crystal & symmetry & functional & highest polar LO phonon frequency [cm^-1] \\
\hline
BaAs2F12 & P1 & r2SCAN and r2SCAN+rVV10 & 784 \\
Ba2Si3O8 & P21/c & DFT (r2SCAN) & 1162 \\
TeO2 & Pnma & r2SCAN and r2SCAN+rVV10 & 807 \\
Mn3CoO8 & R-3m & r2SCAN+U+rVV10 and HSE06 & 719 \\
La4N2Se3 & C2/m & r2SCAN and r2SCAN+rVV10 & 587 \\
AlMnO3 & P-1 & r2SCAN+U and HSE06 & 834 \\
MoSc2O6 & P42/mnm & DFT (r2SCAN) & 789 \\
MgGaAlSe4 & I-4 & r2SCAN and r2SCAN+rVV10 & 398 \\
RhPO4 & Imma & DFT (r2SCAN) & 1259 \\
SnTiO3 & P21/m & r2SCAN and r2SCAN+rVV10 & 851 \\
FeSr2O3Cl & P4/nmm & r2SCAN+U and HSE06 & 687 \\
ScCu2LaO2Se2 & P4mm & DFT (r2SCAN) & 566 \\
berthierite (FeSb2S4) & Pnma & r2SCAN and HSE06 & 354 \\
Pd2SrS4 & P21/m & DFT (r2SCAN) & 474 \\
CdCsPO4 & P21 & DFT (r2SCAN) & 1091 \\
K3NaP2O6F2 & P-3m1 & DFT (r2SCAN) & 1223 \\
cubic Li3Bi & Fm-3m & DFT (r2SCAN) & 317 \\
V3O5F & Pmn21 & r2SCAN+U and HSE06 & 827 \\
PdGeF6 & R-3 & r2SCAN and HSE06 & 681 \\
CuBa2O2F2 & I4/mmm & r2SCAN and HSE06 & 600 \\
Sm2OSeF2 & P63/m & DFT (r2SCAN) & 521 \\
Li3BN2 & P42/mnm & DFT (r2SCAN) & 1797 \\
NH4FeBr3 & P1 & r2SCAN+U+rVV10 and HSE06 & 3447 \\
ordered Mg0.5Zn0.5Te & R3m & r2SCAN and r2SCAN+rVV10 & 296 \\